Simulation summary

When Ta3Co5 (space group Cmmm) is calculated with r2SCAN, the calculated band-gap energy is 0.00 eV. We ran rMS-RPBEl on TiMoPd (space group P4/nmm) (same cell size and shape as VMoPd) and found that its calculated band-gap energy is 0.00 eV. We ran HSE06 on MoAs (space group P4/nmm) and found that its calculated band-gap energy is 0.00 eV. When Pd2Ni (space group I4/mmm) (+2% [001] uniaxial strain) is calculated with BLYP, the calculated band-gap energy is 0.00 eV. When GaSn3C3N (space group Pm) is calculated with HSE06, the calculated band-gap energy is 1.42 eV. When MgAg2GeSe4 (space group I-42m) is calculated with HSE06, the calculated band-gap energy is 1.19 eV. In experiments on PdSe2 (distorted pyrite-type orthorhombic, Pbca), the band gap is 0.4 eV. We ran HSE06 on 1T-PdSe2 (space group P-3m1) and found that its calculated band-gap energy is 0.00 eV. We ran HSE06 on Zr4Ni4AlGaSb2 (space group I-4) and found that its calculated band-gap energy is 0.77 eV.